DFT results

SixTc1−xC (x = 0.933) (space group F-43m, No. 216), statistically disordered mixed crystal; r2SCAN; energy of mixing: 74.5 meV/atom; regular-solution coefficient of the mixing energy: 2.393 eV per shared site; net spin magnetic moment per atom: 0.03 μB/atom; density: 3.53 g/cm³; unit-cell volume increase over the Vegard value: 0.6 %
PbxSc1−xS (x = 0.233) (space group Cm, No. 8), statistically disordered mixed crystal; r²SCAN+rVV10 (remark: The cell didn't keep the structure that is given, since its atoms moved up to 2.8 Å from their sites, the atoms of one kind of site moved 0.88 Å together and it was strained by 17%, so its values are those of a distorted form); energy of mixing: 28.6 meV/atom; regular-solution coefficient of the mixing energy: 0.320 eV per shared site; density: 4.39 g/cm³; unit-cell volume increase over the Vegard value: 18.6 %
YSi1−xCox (x = 0.75) (space group Cmcm, No. 63), statistically disordered mixed crystal; r2SCAN; energy of mixing: 24.8 meV/atom; regular-solution coefficient of the mixing energy: 0.264 eV per shared site; density: 5.47 g/cm³; unit-cell volume increase over the Vegard value: 0.8 %
BeTe0.492Se0.508 (space group F-43m), random alloy; r2SCAN; energy of mixing: 35.4 meV/atom; regular-solution coefficient of the mixing energy: 0.283 eV per shared site; density: 4.70 g/cm³; unit-cell volume increase over the Vegard value: 0.2 %
AgxCu1−xInSe2 (x = 0.625) (space group I-42d, No. 122), statistically disordered mixed crystal; r²SCAN+rVV10; energy of mixing: 4.5 meV/atom; regular-solution coefficient of the mixing energy: 0.077 eV per shared site; density: 5.76 g/cm³; unit-cell volume increase over the Vegard value: -0.2 %
HfxSn1−xO2 (x = 0.625) (space group Pbcn, No. 60), statistically disordered mixed crystal; r2SCAN; energy of mixing: 25.9 meV/atom; regular-solution coefficient of the mixing energy: 0.331 eV per shared site; density: 8.59 g/cm³; unit-cell volume increase over the Vegard value: 3.6 %
Mg(TixCr1−x)2O4 (x = 0.75) (space group P1, No. 1), statistically disordered mixed crystal; r²SCAN+U; energy of mixing: 6.8 meV/atom; regular-solution coefficient of the mixing energy: 0.127 eV per shared site; density: 4.02 g/cm³; unit-cell volume increase over the Vegard value: -0.2 %
FexZn1−xTa2O6 (x = 0.25) (space group P4_2/mnm, No. 136), statistically disordered mixed crystal; r²SCAN+U; energy of mixing: 0.1 meV/atom; regular-solution coefficient of the mixing energy: 0.004 eV per shared site; density: 8.35 g/cm³; unit-cell volume increase over the Vegard value: 0.0 %
Co21GeWB6 (space group Fm-3m, No. 225), statistically disordered mixed crystal; r2SCAN; energy of mixing: -2.5 meV/atom; regular-solution coefficient of the mixing energy: -0.147 eV per shared site; net spin magnetic moment per atom: 0.87 μB/atom; density: 9.21 g/cm³; unit-cell volume increase over the Vegard value: 0.1 %
(TaxV1−x)2O5 (x = 0.875) (space group C2/c, No. 15), statistically disordered mixed crystal; r2SCAN; energy of mixing: 9.3 meV/atom; regular-solution coefficient of the mixing energy: 0.297 eV per shared site; density: 8.25 g/cm³; unit-cell volume increase over the Vegard value: 0.2 %
TiC1−xNx (x = 0.267) (space group Fm-3m, No. 225), statistically disordered mixed crystal; r2SCAN; energy of mixing: -34.6 meV/atom; regular-solution coefficient of the mixing energy: -0.354 eV per shared site; density: 5.04 g/cm³; unit-cell volume increase over the Vegard value: -0.1 %
ScCoxPt1−xSi (x = 0.25) (space group Pnma, No. 62), statistically disordered mixed crystal; r2SCAN; energy of mixing: 17.2 meV/atom; regular-solution coefficient of the mixing energy: 0.275 eV per shared site; density: 8.05 g/cm³; unit-cell volume increase over the Vegard value: 0.4 %
(ScxLu1−x)2O3 (x = 0.625) (space group Ia-3, No. 206), statistically disordered mixed crystal; r2SCAN; energy of mixing: 14.1 meV/atom; regular-solution coefficient of the mixing energy: 0.150 eV per shared site; density: 6.19 g/cm³; unit-cell volume increase over the Vegard value: 0.1 %
FexCo1−xTi2S4 (x = 0.467) (space group C2/m, No. 12), statistically disordered mixed crystal; r2SCAN (remark: One of its two starts of the spins gave no result, and may have been far lower, so its energies are only upper limits); energy of mixing: 1.8 meV/atom; regular-solution coefficient of the mixing energy: 0.051 eV per shared site; net spin magnetic moment per atom: 0.24 μB/atom; density: 4.01 g/cm³; unit-cell volume increase over the Vegard value: 0.3 %
CoRhMnGe (space group Fm-3m, No. 225), statistically disordered mixed crystal; r2SCAN; energy of mixing: 4.7 meV/atom; regular-solution coefficient of the mixing energy: 0.037 eV per shared site; net spin magnetic moment per atom: 1.26 μB/atom; density: 9.44 g/cm³; unit-cell volume increase over the Vegard value: 1.2 %
TiS1.486Se0.514 (space group P-3m1), random alloy; r²SCAN+rVV10; energy of mixing: 1.5 meV/atom; regular-solution coefficient of the mixing energy: 0.012 eV per shared site; density: 3.75 g/cm³; unit-cell volume increase over the Vegard value: 0.6 %